{"formula": "bare (0001) surface of α-Al2O3", "case": "ordered monolayer of the phosphonic acid C8H19O3P (R-PO(OH)2 → RPO3H* + H*, R = octyl, H* on a surface anion), 1-molecule cell, 2.56 molecules/nm²", "xc": "rev-vdW-DF2", "remark": "this kind of calculation missed its lab check; such changes were mostly too negative; protons moved, so the layer isn't quite the equation's product; includes a rearrangement of the surface", "coating-induced vacuum level shift without band bending [eV]": -0.38}
{"formula": "bare (101)-oriented anatase TiO2 substrate", "case": "ordered monolayer of the sulfonic acid C6H6O3S (R-SO3H → RSO3* + H*, R = phenyl, H* on a surface anion), 1-molecule cell, 2.58 molecules/nm²", "xc": "rev-vdW-DF2", "remark": "this kind of calculation missed its lab check; such changes were mostly too negative", "coating-induced vacuum level shift without band bending [eV]": -1.49}
{"formula": "pristine (110) facet of Mo", "case": "ordered monolayer of the amine C8H19N (R-NH2 → RNH2*, R = octyl), 1-molecule cell, 4.77 molecules/nm²", "xc": "BEEF-vdW on rev-vdW-DF2 geometries", "remark": "this kind of calculation missed its lab check; such changes were mostly too negative", "ΔΦ [eV]": -2.65}
{"formula": "(001) face of bare monoclinic HfO2", "case": "ordered monolayer of the alcohol C12H26O (R-OH → RO* + H*, R = dodecyl, H* on a surface anion), 1-molecule cell, 3.79 molecules/nm²", "xc": "r2SCAN+rVV10 on rev-vdW-DF2 geometries", "remark": "this kind of calculation missed its lab check; such changes were mostly too negative", "coating-induced vacuum level shift without band bending [eV]": -1.52}
{"formula": "pristine (111) facet of Cu", "case": "ordered monolayer of the amine C18H39N (R-NH2 → RNH2*, R = octadecyl), 2-molecule cell, 5.21 molecules/nm²", "xc": "rev-vdW-DF2", "remark": "this kind of calculation missed its lab check; such changes were mostly too negative", "ΔΦ [eV]": -2.97}
{"formula": "bare Co(0001)", "case": "ordered monolayer of the alcohol C4H10O (R-OH → RO* + ½ H2, R = butyl), 4.76 molecules per nm², 1 per cell", "xc": "BEEF-vdW on rev-vdW-DF2 geometries", "remark": "this kind of calculation missed its lab check; such changes were mostly too negative", "ΔΦ [eV]": -1.92}
{"formula": "pristine (110) facet of W", "case": "ordered monolayer of the thiol C2H6S (R-SH → RS* + ½ H2, R = ethyl), 1-molecule cell, 3.54 molecules/nm²", "xc": "r2SCAN+rVV10 on rev-vdW-DF2 geometries", "remark": "this kind of calculation missed its lab check; such changes were mostly too negative", "ΔΦ [eV]": -2.02}
{"formula": "pristine (111) facet of Ag", "case": "ordered monolayer of the thiol C8H18S (R-SH → RS* + ½ H2, R = octyl), 2-molecule cell, 3.97 molecules/nm²", "xc": "rev-vdW-DF2", "remark": "this kind of calculation missed its lab check; without the metal adatoms that real thiolates bind; such changes were mostly too negative", "ΔΦ [eV]": -0.78}